First-principles data

When an O atom (bonded to 4 In at 2.06 to 2.25 Å) in amorphous In-Zn-O with In:Zn = 1:2 (sample 6, generated by quenching, no defect introduced) is calculated with r2SCAN with semicore states (remark: such values missed their lab check; a learned potential made the glass), the NQCC C_Q for ¹⁷O is -2.80 MHz.
We ran r²SCAN on an O atom (of a hydroxyl; neighbours Zn at 1.89 Å (which has 4 O), Zn at 1.98 Å (4 O); H at 0.970 Å; 0.97 Å from the defect) at interstitial H (charge -1; as a hydroxyl; nearest metals Zn at 2.4 Å, Zn at 2.4 Å, Zn at 2.6 Å, Zn at 2.7 Å and Zn at 3.2 Å) in amorphous Ga-Zn-O with Ga:Zn = 1:1 (remark: such values missed their lab check; a learned potential made the glass; metals trap two of the electrons; includes a lasting rearrangement of the glass; the sign means little, as η is near 1) and found that its NQCC C_Q for ¹⁷O is -6.24 MHz and its asymmetry η_Q of the quadrupole coupling tensor is 0.97.
When an O atom (bonded to 2 Ga; 3.34 Å from the defect) at interstitial H (charge +1; as a hydroxyl; nearest metals Ga at 2.5 Å, In at 2.7 Å, In at 2.9 Å, Zn at 3.1 Å and Ga at 3.1 Å) in In-Ga-Zn oxide (amorphous, 2:3:1 metal atomic ratio) is calculated with HSE06 on r2SCAN geometries (remark: such values missed their lab check; a learned potential made the glass), the NQCC C_Q for ¹⁷O is -5.60 MHz.